Computed values

At the GGA-PBE level, hexagonal WSb [No. 194] (remark: doubtful) shows a density of states within about 0.2 eV of the Fermi energy of 0.520 states/eV per atom and a mean Fermi velocity ⟨v_F⟩ of 3.538 10⁵ m/s.

At the GGA-PBE level, cubic RhMn3N [No. 221] shows a density of states within about 0.2 eV of the Fermi energy of 1.382 states/eV per atom.

At the GGA-PBEsol level, tetragonal Ni3Co3Mg2C2 [No. 115] (+3% equibiaxial strain in (001)) shows a density of states within about 0.2 eV of the Fermi energy of 0.684 states/eV per atom.

At the GGA-PBEsol level, cubic AlCo4Ti [No. 216] shows a density of states within about 0.2 eV of the Fermi energy of 1.118 states/eV per atom.

At the GGA-PBE level, hexagonal SnTiCo [No. 194] (+1% equibiaxial strain in (10-10)) shows a density of states within about 0.2 eV of the Fermi energy of 0.922 states/eV per atom, a strain-induced change in total energy of 1.500 meV atom⁻¹ and a half-trace of the in-plane stress tensor (compression negative) of 1.705 GPa.

According to DFT-LDA, monoclinic Ni2AuCoSi4 [No. 6] (-1% equibiaxial strain in (001)) has a density of states within about 0.2 eV of the Fermi energy of 0.308 states/eV per atom.

At the GGA-PBEsol level, rhombohedral Sn2SiC2 [No. 160] (remark: doubtful) shows a density of states within about 0.2 eV of the Fermi energy of 0.268 states/eV per atom.

According to GGA-PBE, tetragonal PtCu [No. 123] (remark: doubtful) has a density of states within about 0.2 eV of the Fermi energy of 0.895 states/eV per atom.